First-principles data

perovskite SrTiO3 with 6 Ca for Sr and 6 Hf for Ti in 8 formula units, one quasi-random cell, stress-free, space group P1, pseudocubic axes a ≤ b ≤ c by r2SCAN+rVV10 (remark: not checked against measurements; the perovskite cell's tilts and polarity may come from its cation order) => mean metal–anion–metal bridging angle between octahedra 150.4 °, max(abs(α − 90°), abs(β − 90°), abs(γ − 90°)) 1.2 °